Calculated properties

HSE06 hybrid DFT run on ordered Mg0.5Cd0.5Mn2SSe2 in P1 (remark: not the ground state) finished: maximum atom-resolved spin moment = 4.489 μ_B